DFT results

r2SCAN run on La₂Rh₄CuSn₃ (P-4m2) finished: plasma frequency = 3.40 eV, rms Fermi velocity = 4.29 ×10⁵ m/s, resistivity times mean free path = 19.1 ×10⁻¹⁶ Ω m², lowest plasma frequency = 2.45 eV, highest plasma frequency = 3.78 eV, resistivity times mean free path along best axis = 15.4 ×10⁻¹⁶ Ω m²